Simulation summary

r2SCAN meta-GGA run on NbTa₄Zr (space group No. 164) finished: free-carrier plasma energy without interband screening = 6.63 eV, lowest bare plasma energy over all polarisations = 6.43 eV, lowest plasmon energy = 20.00 eV, −Re(ε)/Im(ε) at a wavelength of 633 nm = 1.0, opaque-surface solar absorptance α_sol = 30 %, luminous transmittance T_lum for a 10 nm thin film = 47 %